crystal & space group & case & theory & remark & result \\
\hline
wurtzite GaN & P63mc & Mg on Ga's site, charge -1, no free-carrier scattering, averaged over directions & PBEsol (partly with r2SCAN force constants) + T-matrix and Boltzmann transport & the same calculation in r2SCAN missed its lab check on dopants that give free carriers; the defect's scattering is probably a little low & lattice heat conductivity for 1 × 10¹⁷ defects per cubic centimetre at 300 K 224 W/(m·K); κ$_{lat}$(300 K) at a defect concentration of 1×10¹⁸ cm⁻³ 223 W/(m·K); κ$_{L}$ at 300 K with 1 × 10¹⁹ defects/cm³ 211 W/(m·K); lattice thermal conductivity κ$_{L}$ (300 K, 1e20 defects/cm³) 156 W/(m·K); lattice thermal conductivity at 300 K for a defect concentration of 1 × 10²¹ cm⁻³ 71.3 W/(m·K) \\
dimerized Si(100)-(2×1) with one terminal Si-F bond per dimer atom & - & etch step (*Si)SiF3 + H2O(g) → *SiH + SiF3(OH)(g) (H2O breaking the last Si-Si back bond; once the site has reacted with 2 F2), periodic slab with a lateral area of 1.18 nm² & HSE06-D3(BJ)//r2SCAN+rVV10 with a CCSD(T) cluster correction & not checked against measurements & initial-state adsorption energy E$_{ad}$ (negative for binding) -0.30 eV \\
c-diindium trioxide & - & Ti-on-In substitution, In(C2) site, q = +1, without phonon-carrier scattering, n$_{def}$ = 1e20 cm⁻³, T = 300 K, RTA & r2SCAN + T-matrix and Boltzmann transport & this method missed its lab check on dopants that give free carriers; the defect's scattering is probably a little low & ν at 50% cumulative κ$_{L}$ 1.5 THz; phonon mean free path at 50% cumulative thermal conductivity 130 nm \\
Sb on Te's site in free-standing monolayer 2H-MoTe2 & - & - & r2SCAN+rVV10 & - & most stable charge state for E$_{F}$ at midgap -1 e \\